{"formula": "clean Cu(111)", "case": "surface Cu atom (bonded to 9 Cu, and to N of the adsorbate; 0.2 Å above the adsorbate-free surface's top heavy atom) beside intact adsorbed tBuNH2, surface concentration Γ = 1.14 nm⁻²", "xc": "r2SCAN+rVV10", "lower end of the Cu–Cu bond-length range [Å]": 2.54, "longest Cu–Cu bond length [Å]": 2.62, "bond length between surface Cu and adsorbate N [Å]": 2.10}